Calculated properties

r2SCAN predicts that rhombohedral NaLi2BiBr6 [R-3] ((0001) biaxial strain, ε_∥ = +2.25%, ε_⊥ = 0) has a mean nearest-neighbor separation of 2.776 angstrom, a d_min(Na–first shell) of 3.011 angstrom and a largest Na–ligand distance in the first coordination shell of 3.011 angstrom. r2SCAN gives trigonal SrBiPO6 [P312] (keeping the BaBiPO6 lattice) a mean nearest-neighbor separation of 1.890 angstrom and a Sr-site bond length averaged over the 6 nearest neighbours of 2.672 angstrom. r2SCAN predicts that tetragonal ordered Mg0.75Cd0.25O [P4/nmm] (keeping the Mg3ZnO4 lattice) has a mean nearest-neighbor separation of 2.020 angstrom and a Cd-site bond length averaged over the 6 nearest neighbours of 2.158 angstrom. PBEsol predicts that tetragonal CaVNiAs2 [I-4m2] (keeping the SrVNiAs2 lattice) has a mean nearest-neighbor separation of 2.575 angstrom and a Ca-site bond length averaged over the 20 nearest neighbours of 3.536 angstrom. r2SCAN gives WSbO4 [Pnc2] (remark: doubtful: two programs disagree under PBEsol) a mean nearest-neighbor separation of 1.863 angstrom, a unit-cell parameter a of 6.298 angstrom, a unit-cell parameter b of 5.276 angstrom and a Sb-site bond length averaged over the 6 nearest neighbours of 2.635 angstrom. r2SCAN predicts that rhombohedral Ca3Zn3BiAs2H3 [R3] (keeping the Ca3Zn3BiSb2H3 lattice) has a mean nearest-neighbor separation of 2.110 angstrom and an As-site bond length averaged over the 3 nearest neighbours of 2.535 angstrom. r2SCAN gives tetragonal TaNi6Sn [P4/mmm] ((110) biaxial strain, ε_∥ = +2%, ε_⊥ = 0) a mean nearest-neighbor separation of 2.576 angstrom, a d_min(Sn–first shell) of 2.592 angstrom and a largest Sn–ligand distance in the first coordination shell of 2.685 angstrom. HSE06 gives K2NiF4-type Rb2MgF4 [I4/mmm] (+3% uniaxial strain along [100], other dimensions held) a mean nearest-neighbor separation of 2.269 angstrom, a d_min(Mg–first shell) of 1.988 angstrom and a largest Mg–ligand distance in the first coordination shell of 2.103 angstrom. HSE06 gives trigonal ordered ZnSe0.125Te0.875 [P3m1] ((10-10) biaxial strain, ε_∥ = -3%, ε_⊥ = 0) a mean nearest-neighbor separation of 2.569 angstrom, a d_min(Zn–first shell) of 2.428 angstrom and a largest Zn–ligand distance in the first coordination shell of 2.612 angstrom. r2SCAN predicts that rocksalt ZrN (shear strain of +4.5% between the [001] and [110] directions) has a mean nearest-neighbor separation of 2.293 angstrom, a d_min(N–first shell) of 2.293 angstrom and a largest N–ligand distance in the first coordination shell of 2.294 angstrom. r2SCAN gives hexagonal TaRuC [P-62m] (keeping the ZrRuC lattice) a mean nearest-neighbor separation of 2.373 angstrom and a Ta-site bond length averaged over the 11 nearest neighbours of 2.677 angstrom. r2SCAN predicts that Pb2Cd2S3Te [Pm] (+4.5% uniaxial strain along [010], other dimensions held) has a mean nearest-neighbor separation of 2.651 angstrom, a d_min(Pb–first shell) of 2.772 angstrom and a largest Pb–ligand distance in the first coordination shell of 3.135 angstrom. HSE06 predicts that monoclinic LaScInN3 [P2/m] (keeping the YScInN3 lattice) has a mean nearest-neighbor separation of 2.285 angstrom and a La-site bond length averaged over the 6 nearest neighbours of 2.394 angstrom. r2SCAN predicts that L10 NiFe [P4/mmm] (shear strain of +3.6% between the [001] and [100] directions) has a mean nearest-neighbor separation of 2.473 angstrom, a d_min(Fe–first shell) of 2.473 angstrom and a largest Fe–ligand distance in the first coordination shell of 2.537 angstrom. PBEsol gives tetragonal Ba2AuSb [P4/mmm] (keeping the Sr2AuSb lattice) a mean nearest-neighbor separation of 3.362 angstrom and a Ba-site bond length averaged over the 8 nearest neighbours of 3.362 angstrom. r2SCAN+D3(BJ) gives delta-GaSe (+2% strain along the [11-20] axis, no transverse cell relaxation) a mean nearest-neighbor separation of 2.446 angstrom, a d_min(Ga–first shell) of 2.433 angstrom and a largest Ga–ligand distance in the first coordination shell of 2.472 angstrom. r2SCAN gives orthorhombic Al3PAs2 [Pmm2] (keeping the Ga3PAs2 lattice) a mean nearest-neighbor separation of 2.405 angstrom and an Al-site bond length averaged over the 4 nearest neighbours of 2.422 angstrom. r2SCAN gives Hf3ZrCN3 [Pm-3m] (+1.6% biaxial strain in the (110) plane, other dimensions held) a mean nearest-neighbor separation of 2.303 angstrom, a d_min(Hf–first shell) of 2.303 angstrom and a largest Hf–ligand distance in the first coordination shell of 2.321 angstrom. HSE06 predicts that cubic Ca2AuBi [Fm-3m] ((001) biaxial strain, ε_∥ = -2.25%, ε_⊥ = 0) has a mean nearest-neighbor separation of 3.246 angstrom, a d_min(Au–first shell) of 3.246 angstrom and a largest Au–ligand distance in the first coordination shell of 3.246 angstrom. r2SCAN predicts that tetragonal LaLiBi2 [P4/nmm] (keeping the LaPdBi2 lattice) has a mean nearest-neighbor separation of 3.087 angstrom and a Li-site bond length averaged over the 4 nearest neighbours of 2.806 angstrom. r2SCAN+D3(BJ) gives Ga4Te3Se [Pm] (+3% shear strain between [100] and [010]) a mean nearest-neighbor separation of 2.513 angstrom, a d_min(Ga–first shell) of 2.425 angstrom and a largest Ga–ligand distance in the first coordination shell of 2.683 angstrom. r2SCAN predicts that cubic ordered In0.75Ga0.25 [Pm-3m] (keeping the Mg3Ga lattice) has a mean nearest-neighbor separation of 3.044 angstrom and an In-site bond length averaged over the 12 nearest neighbours of 3.044 angstrom. r2SCAN gives hexagonal YAl3C3 [P63/mmc] (keeping the ScAl3C3 lattice) a mean nearest-neighbor separation of 2.045 angstrom and an Y-site bond length averaged over the 6 nearest neighbours of 2.489 angstrom. HSE06 predicts that Sr6Se3TeS2 [C2/m] (on the lattice of Ba6Se3TeS2) has a mean nearest-neighbor separation of 3.207 angstrom and a Sr-site bond length averaged over the 6 nearest neighbours of 3.318 angstrom. HSE06 predicts that tetragonal CuCd2AlS4 [I-4] (keeping the CuHg2AlS4 lattice) has a mean nearest-neighbor separation of 2.351 angstrom and a Cd-site bond length averaged over the 4 nearest neighbours of 2.550 angstrom. r2SCAN predicts that orthorhombic PdO2F [C2221] (keeping the NiO2F lattice) has a mean nearest-neighbor separation of 1.637 angstrom and a Pd-site bond length averaged over the 4 nearest neighbours of 1.949 angstrom. r2SCAN gives bcc Nb (+1.5% strain along the [001] axis, no transverse cell relaxation) a mean nearest-neighbor separation of 2.874 angstrom, a d_min(Nb–first shell) of 2.874 angstrom and a largest Nb–ligand distance in the first coordination shell of 2.874 angstrom. HSE06 predicts that cubic Cs2CdSnBr6 [Fm-3m] (keeping the Cs2CdSnCl6 lattice) has a mean nearest-neighbor separation of 2.911 angstrom and a Br-site bond length averaged over the 2 nearest neighbours of 2.721 angstrom. HSE06 gives CdBe3S3Se [Pmm2] (+3% uniaxial strain along [100], other dimensions held) a mean nearest-neighbor separation of 2.210 angstrom, a d_min(Cd–first shell) of 2.518 angstrom and a largest Cd–ligand distance in the first coordination shell of 2.522 angstrom. r2SCAN predicts that nine-layer rhombohedral BaRuO3 (-3.6% strain along the [11-20] axis, no transverse cell relaxation) has a mean nearest-neighbor separation of 2.134 angstrom, a d_min(Ru–first shell) of 1.945 angstrom and a largest Ru–ligand distance in the first coordination shell of 2.005 angstrom. r2SCAN gives tetragonal SrTi2Ir3 [P4/mmm] (keeping the LaTi2Ir3 lattice) a mean nearest-neighbor separation of 2.681 angstrom and a Sr-site bond length averaged over the 12 nearest neighbours of 3.195 angstrom. r2SCAN predicts that cubic Be5Pt [F-43m] (shear strain of +1.12% between the [001] and [110] directions) has a mean nearest-neighbor separation of 2.217 angstrom, a d_min(Be–first shell) of 2.093 angstrom and a largest Be–ligand distance in the first coordination shell of 2.596 angstrom.